Calculated properties

| Compound | Symmetry | System | Theory | Remark | Result | observed |
|---|---|---|---|---|---|---|
| SrHfGe2O6 | F-43m | - | DFT (LDA) | - | calculated minimum direct band gap 2.394 eV | - |
| Cu1 Ni3 Pt4 | P4/mmm, No. 123 | at 2.5 GPa | DFT (PBEsol) | - | volume change -0.993 % | - |
| Pt5Zn | P4/mmm | - | DFT (r2SCAN) | - | cell volume per atom 15 Å^3/atom | - |
| Fe6CoGe | P4/mmm | - | PET-OMat-S (machine-learned potential) | - | elastic stiffness constant C44 113.2 GPa; Poisson's ratio from the Hill-averaged bulk and shear moduli 0.299; longitudinal sound velocity vl (polycrystalline) 5.286 km s⁻¹; polycrystalline shear wave velocity 2.830 km s⁻¹; θD^el 414.6 K | - |
| Co1 Fe3 Ni1 Pd1 | P3m1, No. 156 | - | PBEsol+DMFT | - | largest lasting magnetic moment of any d shell in the paramagnetic regime 2.378 μB; largest equal-time local magnetic moment of any d shell 2.652 μB | - |
| Cu8 Nb1 | I4/mmm, No. 139 | - | PET-OMat-S (machine-learned potential) | without LO-TO splitting | top zone-centre optical mode 229 cm⁻¹ | - |
| Ag1 Al2 I1 S3 | Cm, No. 8 | - | DD-RSH-CAM | - | calculated electronic band gap 3.6 eV | - |
| Ba2Y2O5 | P4/mmm | - | DFT (r2SCAN) | - | calculated electronic band gap 2.5 eV | - |
| Ir2 Rh1 Se8 | P-1, No. 2 | - | PET-OMAD-S (machine-learned potential) | - | formation energy from the elements -0.4 eV/atom | - |
| Ca1 O6 Ta2 | P4/mmm, No. 123 | - | WC | - | calculated electronic band gap 2.1 eV | Ca1 O6 Ta2 (phase not stated): band gap 4.0 eV |
| H9 Li2 Mg1 Ni3 | P-3m1, No. 164 | +3% biaxial strain in the (0001) plane, other dimensions held | TM | - | electronic DOS in a window of about ±0.4 eV centered on the Fermi energy 0.150 states/eV per atom | - |
| B2 Ga1 Ir2 | I4/mmm, No. 139 | - | OFR2 | - | electronic DOS in a window of about ±0.2 eV centered on the Fermi energy 0.408 states/eV per atom | - |
| Cr1 O8 Rb1 Se2 | P-3, No. 147 | - | PBEsol+DMFT | - | largest lasting magnetic moment of any d shell in the paramagnetic regime 2.919 μB; largest equal-time local magnetic moment of any d shell 3.058 μB | - |
| GeCl3 | R-3 | at 3 GPa | r2SCAN+D3(BJ) | - | photon energy at which the absorption coefficient reaches 10 μm⁻¹ 4.093 eV; reflectance (589 nm) 10.98 %; real part of the complex refractive index at 589 nm 1.991; extinction coefficient at 589 nm 0.000; real part of the complex refractive index at 193 nm 1.975; extinction coefficient at 193 nm 0.905 | - |
| Ba2 Co1 O6 Os1 | Fm-3m, No. 225 | - | SevenNet-0 (machine-learned potential) | without LO-TO splitting | top zone-centre optical mode 604 cm⁻¹ | - |
| Al3 S1 Se2 | C2/c, No. 15 | - | PET-MAD-S 1.6 (machine-learned potential) | - | polycrystalline shear wave velocity 3.001 km s⁻¹; θD^el 374.2 K | - |
| C6H6ClNO | P21, No. 4 | - | HISS+SOC | - | calculated minimum direct band gap 5.220 eV | - |
| Ge7 Si1 | P-4m2, No. 115 | +2% uniaxial strain along [100], other dimensions held | DFT (r2SCAN) | - | strain-induced change in total energy 3.912 meV atom⁻¹; uniaxial stress (tension positive) 3.174 GPa | - |
| Au3 Br6 Cl1 I2 | C2/m, No. 12 | - | SOGGA | - | cell volume per atom 30 Å^3/atom | - |
| Y4CGa2 | I4/mmm | - | hybrid DFT (HSE06) | doubtful: it includes the strain energy of another functional's geometry | formation energy from the elements -0.6 eV/atom | - |
| Nb11Cr | Cmmm | - | DFT (PBEsol) | without LO-TO splitting | top zone-centre optical mode 234 cm⁻¹ | - |
| Co1 Ni3 Si4 | R3, No. 146 | - | DFT (PBEsol) | - | cell volume per atom 11 Å^3/atom | - |
| Co3 Mo1 Si2 | P4/mmm, No. 123 | on the lattice of MoRu3Si2 | DFT (PBEsol) | - | polycrystalline shear wave velocity 2.660 km s⁻¹; θD^el 376.8 K | - |
| Cr4 Hf1 Ti1 | Pmma, No. 51 | -4.5% uniaxial strain along [100] | DFT (r2SCAN) | - | calculated electronic band gap 0.0 eV | - |
| Ag4 Ge1 S8 Ti1 Zn2 | C2, No. 5 | - | DFT (r2SCAN) | - | formation energy from the elements -0.7 eV/atom | - |
| GaVO4 | Cmmm | - | DFT (PBEsol) | - | directionally averaged hole effective mass (harmonic mean) 1.787 m_e; G_Hill 91.82 GPa; Young's modulus (Voigt–Reuss–Hill average) 239.1 GPa; Poisson's ratio from the Hill-averaged bulk and shear moduli 0.302; longitudinal sound velocity vl (polycrystalline) 7.887 km s⁻¹ | - |
| C46H54Si2 | P-1 | at 2 GPa | r2SCAN+D3(BJ) | without LO-TO splitting | top zone-centre optical mode 3242 cm⁻¹ | - |
| Br2 Xe1 | I4/mmm, No. 139 | - | rVV10 | doubtful | average electron effective mass 0.51 m_e | - |
| C1 N2 Ti1 Zr2 | P3m1, No. 156 | +2.4% shear strain between [0001] and [1-100] | MGGAC | - | calculated electronic band gap 0.0 eV | - |
| Fe3CoPd2 | C2/m | - | DFT (PBEsol) | - | lattice constant a 8.125 Å; lattice parameter b 3.723 Å; lattice parameter c 5.176 Å; ρ 9.776 g/cm3; average nearest-neighbor distance 2.551 Å; conventional-cell β 107.6 ° | - |
| Ag3 Al1 Co1 Ti3 | C222, No. 21 | - | EAM (force field) | - | cell volume per atom 17 Å^3/atom | - |
| Ge2 Ni3 Pt1 | P-6m2, No. 187 | - | DFT (r2SCAN) | - | electronic DOS in a window of about ±0.2 eV centered on the Fermi energy 0.590 states/eV per atom | - |